Calculated properties

We ran r2SCAN on tetragonal TaSiC₂ (P-4m2) and found that its density of states within about 0.2 eV of the Fermi level is 0.497 states/eV per atom, its mean Fermi velocity is 4.241 10⁵ m/s, its Drude plasma energy (mean over directions) is 4.690 eV, its Drude plasma energy (in the basal plane) is 5.085 eV, its Drude plasma energy (along c) is 3.780 eV and its resistivity times mean free path, ρλ (mean over directions) is 10.71 10⁻¹⁶ Ω m².
When Ru2Cu (P-3m1) is calculated with PBE, the density of states within about 0.2 eV of the Fermi level is 1.159 states/eV per atom and the mean Fermi velocity is 3.886 10⁵ m/s.
We ran PBE+SOC on AuY (Pm-3m) (on the lattice of MgY) and found that its density of states within about 0.2 eV of the Fermi level is 0.621 states/eV per atom and its mean Fermi velocity is 5.493 10⁵ m/s.
We ran PBEsol on cubic YHg intermetallic (Pm-3m) and found that its density of states within about 0.2 eV of the Fermi level is 1.044 states/eV per atom, its mean Fermi velocity is 3.591 10⁵ m/s, its shear modulus (Hill average) is 27.60 GPa, its Young's modulus (Hill average) is 73.70 GPa, its elastic constant C11 is 96.45 GPa and its elastic constant C12 is 63.57 GPa.
In the lab, unstrained Pt (fcc, Fm-3m) shows a plasma energy of 5.15 eV (optical). When cubic Pt (platinum) (Fm-3m) (under uniaxial strain of -2.4% in the [110] direction, other dimensions fixed) is calculated with PBE, the density of states within about 0.2 eV of the Fermi level is 1.699 states/eV per atom, the mean Fermi velocity is 4.505 10⁵ m/s, the Drude plasma energy (mean over directions) is 9.134 eV and the resistivity times mean free path, ρλ (mean over directions) is 3.450 10⁻¹⁶ Ω m².
When hexagonal MgPt intermetallic (P-6m2) is calculated with PBE, the density of states within about 0.2 eV of the Fermi level is 0.455 states/eV per atom and the mean Fermi velocity is 8.048 10⁵ m/s.
When PtCoO2 (R-3m) is calculated with PBE, the density of states within about 0.2 eV of the Fermi level is 0.152 states/eV per atom and the mean Fermi velocity is 6.753 10⁵ m/s.
We ran rSCAN on WSiC2 (P-4m2) and found that its density of states within about 0.2 eV of the Fermi level is 0.668 states/eV per atom and its mean Fermi velocity is 4.049 10⁵ m/s.
When tetragonal BaNi₂P₂ (barium nickel phosphide) (I4/mmm) is calculated with PBE, the density of states within about 0.2 eV of the Fermi level is 0.743 states/eV per atom.
When epsilon-zirconium dihydride (I4/mmm) is calculated with PBEsol, the density of states within about 0.2 eV of the Fermi level is 0.193 states/eV per atom, the mean Fermi velocity is 4.547 10⁵ m/s, the Drude plasma energy (mean over directions) is 3.760 eV, the Drude plasma energy (in the basal plane) is 3.697 eV, the Drude plasma energy (along c) is 3.882 eV and the resistivity times mean free path, ρλ (mean over directions) is 19.16 10⁻¹⁶ Ω m².
We ran rSCAN on NaFeAs (P4/nmm) and found that its density of states within about 0.2 eV of the Fermi level is 0.501 states/eV per atom.
When rocksalt niobium monocarbide (under biaxial strain of +0.8% in the (111) plane) is calculated with r2SCAN, the density of states within about 0.2 eV of the Fermi level is 0.356 states/eV per atom, the mean Fermi velocity is 8.358 10⁵ m/s, the Drude plasma energy (mean over directions) is 7.599 eV, the Drude plasma energy (in the basal plane) is 7.563 eV, the Drude plasma energy (along c) is 7.670 eV and the resistivity times mean free path, ρλ (mean over directions) is 7.202 10⁻¹⁶ Ω m².
When hexagonal HfMoN₂ (hafnium molybdenum nitride) (P-6m2) is calculated with r2SCAN, the density of states within about 0.2 eV of the Fermi level is 0.549 states/eV per atom, the mean Fermi velocity is 2.640 10⁵ m/s, the shear modulus (Hill average) is 137.4 GPa, the Young's modulus (Hill average) is 358.1 GPa, the elastic constant C11 is 497.1 GPa and the elastic constant C12 is 198.5 GPa.
We ran PBE on tetragonal LaRhSi₃ (lanthanum rhodium silicide) (I4mm) and found that its density of states within about 0.2 eV of the Fermi level is 0.358 states/eV per atom.
When trigonal HfNbCN (P3m1) is calculated with PBE, the density of states within about 0.2 eV of the Fermi level is 0.171 states/eV per atom and the mean Fermi velocity is 4.796 10⁵ m/s.
We ran r2SCAN on trigonal Ga₃Ni₂ intermetallic (P-3m1) and found that its density of states within about 0.2 eV of the Fermi level is 0.259 states/eV per atom.
We ran r2SCAN on tetragonal RuIr intermetallic (P4/mmm) (using the NbIr cell parameters) and found that its density of states within about 0.2 eV of the Fermi level is 1.095 states/eV per atom and its mean Fermi velocity is 6.098 10⁵ m/s.
When A15 V₃Au is calculated with PBEsol, the density of states within about 0.2 eV of the Fermi level is 1.747 states/eV per atom, the shear modulus (Hill average) is 76.11 GPa, the Young's modulus (Hill average) is 203.9 GPa, the elastic constant C11 is 378.8 GPa, the elastic constant C12 is 127.6 GPa and the elastic constant C44 is 53.76 GPa.
When Li2AgSn (F-43m) is calculated with PBEsol, the density of states within about 0.2 eV of the Fermi level is 0.259 states/eV per atom, the mean Fermi velocity is 10.28 10⁵ m/s, the shear modulus (Hill average) is 27.38 GPa, the Young's modulus (Hill average) is 70.62 GPa, the elastic constant C11 is 69.87 GPa and the elastic constant C12 is 48.99 GPa.
When tetragonal Ag₂InAu intermetallic (P4/mmm) is calculated with PBEsol, the density of states within about 0.2 eV of the Fermi level is 0.286 states/eV per atom, the mean Fermi velocity is 11.82 10⁵ m/s, the shear modulus (Hill average) is 24.83 GPa, the Young's modulus (Hill average) is 69.47 GPa, the elastic constant C11 is 137.1 GPa and the elastic constant C12 is 123.0 GPa.
When IrCu (Pmmn) is calculated with PBEsol, the density of states within about 0.2 eV of the Fermi level is 1.036 states/eV per atom, the mean Fermi velocity is 2.834 10⁵ m/s, the shear modulus (Hill average) is 94.58 GPa, the Young's modulus (Hill average) is 251.5 GPa, the Drude plasma energy (mean over directions) is 5.244 eV and the resistivity times mean free path, ρλ (mean over directions) is 7.574 10⁻¹⁶ Ω m².
When B1 scandium arsenide is calculated with PBEsol, the density of states within about 0.2 eV of the Fermi level is 0.138 states/eV per atom, the shear modulus (Hill average) is 58.33 GPa, the Young's modulus (Hill average) is 144.8 GPa, the elastic constant C11 is 215.2 GPa, the elastic constant C12 is 32.06 GPa and the elastic constant C44 is 42.79 GPa.
When α-tin (+1% axial strain in the [111] direction) is calculated with revPBE+SOC, the density of states within about 0.2 eV of the Fermi level is 0.064 states/eV per atom.
When tetragonal Hf₂NbC₂N (I4mm) (using the Hf₂ZrC₂N cell parameters) is calculated with PBEsol, the density of states within about 0.2 eV of the Fermi level is 0.306 states/eV per atom.
When TiS (P-6m2) is calculated with r2SCAN (remark: doubtful), the density of states within about 0.2 eV of the Fermi level is 0.165 states/eV per atom.
We ran r2SCAN+SOC on AlB2-type ZrB2 (P6/mmm) and found that its density of states within about 0.2 eV of the Fermi level is 0.100 states/eV per atom.
When hexagonal RhAl (rhodium aluminide) (P6₃/mmc) is calculated with LDA, the density of states within about 0.2 eV of the Fermi level is 0.644 states/eV per atom.
We ran r2SCAN on ZrTi3N4 (Cmmm) and found that its density of states within about 0.2 eV of the Fermi level is 0.426 states/eV per atom.
We ran r2SCAN on B2 TiOs (Pm-3m) and found that its density of states within about 0.2 eV of the Fermi level is 0.163 states/eV per atom and its mean Fermi velocity is 7.590 10⁵ m/s.
When PbSe2 (P42/mnm) is calculated with LDA, the density of states within about 0.2 eV of the Fermi level is 0.894 states/eV per atom.
We ran PBEsol on trigonal ZrTa₂C₃ (zirconium tantalum carbide) (P-3m1) and found that its density of states within about 0.2 eV of the Fermi level is 0.285 states/eV per atom, its Drude plasma energy (mean over directions) is 6.311 eV, its Drude plasma energy (in the basal plane) is 6.271 eV, its Drude plasma energy (along c) is 6.391 eV, its resistivity times mean free path, ρλ (mean over directions) is 9.930 10⁻¹⁶ Ω m² and its resistivity times mean free path, ρλ (in the basal plane) is 10.04 10⁻¹⁶ Ω m².
We ran r2SCAN+D3(BJ)-ATM on cubic Ag₂Sn intermetallic (Fm-3m) and found that its density of states within about 0.2 eV of the Fermi level is 0.375 states/eV per atom and its mean Fermi velocity is 11.71 10⁵ m/s.